compound, symmetry, method, result
Ca3Au2Sb, P-3m1, r²SCAN, reflectance (450 nm) 46 %; reflectance (550 nm) 51 %; reflectance (633 nm) 54 %; reflectance (650 nm) 55 %
Pd₂AgBi, P4/mmm, r²SCAN, states at Fermi level with spin-orbit coupling 0.33 per eV per atom
SrSb₂F₁₂, P-1, GW (G0W0@r2SCAN), calculated least direct gap 9.73 eV; quasiparticle weight at valence top 0.80; quasiparticle weight at conduction bottom 0.87; calculated band gap with spin-orbit coupling 9.73 eV; calculated least direct gap with spin-orbit coupling 9.73 eV
ZnMnGe₂O₆, P2₁/c, r2SCAN+U, mean Bader charge (Zn) 1.38 e; mean Bader charge (Mn) 1.58 e; mean Bader charge (Ge) 2.48 e; mean Bader charge (O) -1.32 e
Y₃Ru₂Sn₇, Cmmm, r²SCAN, interband ε2 (0.5 eV) 61; interband ε2 (0.75 eV) 44; interband ε2 (1 eV) 30; interband ε2 (1.25 eV) 19; interband ε2 (1.5 eV) 22; interband ε2 (2 eV) 18
Zr₄SbN₂S, P-6m2, r²SCAN, bulk modulus 164 GPa
Y6CuAu5, Cmmm, r²SCAN, absorption of a small sphere in water (400 to 700 nm) 30 μm²/μm³; absorption of a small sphere in water (700 to 1350 nm) 6.4 μm²/μm³
Y3Se2, P-3m1, r2SCAN+rVV10, plasma frequency 2.78 eV; rms Fermi velocity 3.51 ×10⁵ m/s; resistivity times mean free path 24.8 ×10⁻¹⁶ Ω m²; lowest plasma frequency 2.43 eV; highest plasma frequency 2.93 eV; resistivity times mean free path along best axis 22.8 ×10⁻¹⁶ Ω m²
C12H15IO6, P21, r2SCAN+rVV10, calculated band gap 3.8 eV
A-type Tm₂SiO₅, -, r²SCAN, "electrons per atom (filled shells, Tm 5d) 1.2; band centre from the valence band top (filled shells, Tm 5d) -2.78 eV; electrons per atom (filled shells, Si 3p) 0.9; band centre from the valence band top (filled shells, Si 3p) -3.97 eV; electrons per atom (filled shells, O 2p) 5.0; band centre from the valence band top (filled shells, O 2p) -2.26 eV"
LaCuZn, P-62m, r²SCAN, permittivity at 633 nm (ε1) -7.1; permittivity at 633 nm (ε2) 20
Y₂RhIrAl₄, Amm2, r²SCAN, energy of formation -0.9 eV/atom
K₃PdF₆, P2₁/c, r²SCAN, mean spins with what they induce (Pd) 1 μB
Ba₅PbP₂, I4/mcm, r2SCAN+rVV10, bulk over shear modulus 1.58; longitudinal sound speed 3.11 km/s; transverse sound speed 1.82 km/s; mean sound speed 2.02 km/s; Debye temperature 178 K; minimum lattice thermal conductivity 0.33 W/(m K)
ThGeN, P2₁/m, r²SCAN, energy of formation -1.3 eV/atom
Pd15Cu4Au, P4/mmm, r²SCAN, states at the Fermi level per eV per atom of its element (Pd 4d) 1.28; states at the Fermi level per eV per atom of its element (Cu 3d) 0.15; states at the Fermi level per eV per atom of its element (Au 5d) 0.22